DFT results

[SevenNet-l3i5 (machine-learned potential)] tetragonal ScTiY (I4mm, #107): G_VRH = 15.66 GPa, Hill-averaged Young's modulus = 43.65 GPa, elastic tensor component C11 = 94.23 GPa, elastic tensor component C12 = 45.73 GPa, elastic tensor component C13 = 62.97 GPa, elastic tensor component C33 = 85.98 GPa
[GGA-PBEsol] tetragonal S2Se3Sn5 (I4/mmm, #139): D_calc = 5.891 g cm⁻³, mean NN distance = 2.882 Å, a = 4.148 Å, cell parameter along the c axis = 29.31 Å, mean distance between the tin site and the 6 closest atoms = 2.933 Å